First-principles data

triclinic Zn2Cd3HgO6 in P1 by HSE06 => CBM effective mass 0.14 m_e